crystal; system; theory; remark; quadrupole coupling C_Q of ¹⁷O [MHz]; field-gradient asymmetry η
amorphous InGaZnO4 of low density (5.53 g/cm³); "O atom (neighbours Ga at 1.88 Å (which has 4 O), In at 2.04 Å (4 O), In at 2.07 Å (5 O); 2.35 Å from the defect) at an O vacancy (charge +2; the missing O was bonded to 2 In and 1 Ga; nearest metals In at 2.1 Å, In at 2.5 Å, Ga at 2.6 Å, Ga at 3.2 Å and Zn at 3.6 Å)"; LAK on r2SCAN geometries; "such values missed their lab check; a learned potential made the glass; includes a lasting rearrangement of the glass"; 5.47; 0.86